Compound  Case  Functional  Remark  Result
cyclo[C(CH2CH3)CHCH(O)CHCH]* → cyclo[C(CHCH3)CHCH(O)CHCH]* + H* on Ru(10-11)  -  RPBE//rev-vdW-DF2  -  activation barrier from the adsorbed reactant 0.25 eV
Y-doped ferroelectric orthorhombic HfO2 (Pca2_1, 12.5% of cation sites) with charge-compensating vacancies on 3.12% of the O sites and the dopants successively filling adjacent cation planes perpendicular to the a axis  fully relaxed (zero stress), Hf28Y4O62 supercell, single ferroelectric domain, Voigt axes 1 ∥ long lattice vector and 3 ∥ P counted from fluorite  DFT (LDA)  not checked against measurements  elastic constant C11 384 GPa; elastic constant C22 399 GPa; elastic constant C33 390 GPa; elastic constant C23 139 GPa; elastic constant C13 134 GPa; elastic constant C12 165 GPa
a free-standing (100) film of 8 cation layers cut from tetragonal (P42/nmc) ZrO2  indexed on a 3.6 × 3.6 × 5.2 Å cell, with 1 HF taken up on each face per 37 Å² cell  r²SCAN+rVV10  not checked against measurements; rough, as the bare film leaves this phase  energy change from the bare film (per HF taken up, negative if favorable) -2.146 eV
oxygen-vacancy–nitrogen complex near the interface of an amorphous Al2O3 film on amorphous InGa3Zn2O8  depth in a-Al2O3 = 5.2 Å, relative to interface 1  HISS  one site in one model; a lower structure may be missing; not checked against measurements  passivation reaction energy (negative if exothermic) exchanging atoms with N2 molecules (Fermi level at mid-gap of amorphous InGa3Zn2O8) 2.19 eV; passivation reaction energy (negative if exothermic) from NH3, releasing 3/2 H2 (Fermi level at mid-gap of amorphous InGa3Zn2O8) 3.41 eV